CH₃F on fluorinated α-Al₂O₃(0001) with 15.3 bridging F/nm², undissociated, 0.73 molecules/nm² by RPBE-D3//r2SCAN+rVV10 (remark: not checked against measurements) => adsorption energy (negative if bound) -0.15 eV
NF₃ on alpha-cristobalite SiO₂(101) bearing 4.9 surface Si-CH₃ groups per nm², undissociated, 0.61 molecules/nm² by RPBE-D3//r2SCAN+rVV10 (remark: not checked against measurements; at best metastable, as a reacted form is lower in r2SCAN+rVV10) => adsorption energy (negative if bound) -0.10 eV
HNEtMe adsorbed on Si(100)-(2×1), with one H on each dimer atom, undissociated, 0.85 molecules/nm² by HSE06-D3//r2SCAN+rVV10 (remark: not checked against measurements) => adsorption energy (negative if bound) -0.37 eV
HNEt2 adsorbed on amorphous HfO2 with 6.7 OH per nm², undissociated, 0.84 molecules/nm² by HSE06-D3//r2SCAN+rVV10 (remark: not checked against measurements; one small patch, and a learned potential made the glass) => adsorption energy (negative if bound) -1.47 eV
adsorbed MoO₂I on Mo(321) by optB88-vdW//rev-vdW-DF2 (remark: the same calculation in rev-vdW-DF2 missed its lab check; some starts fell apart, so it may be short-lived) => adsorption energy E_ads (negative = bound) -6.77 eV, ΔE_form (ref. Mo(s), HI(g), H₂O(g), H₂(g)) -5.33 eV